Simulation summary

Calculations on the surface step with line direction [001] on the (110) plane of WSi2 (tungsten silicide) (C11b structure, unreconstructed, monolayer-high step) with DFT-PBEsol (remark: the same calculation in r2SCAN+rVV10 missed its lab check) yield an E_step per unit length (extrapolated to L → ∞ from terrace widths L = 4.5–11.3 Å) of 133.6 meV/Å.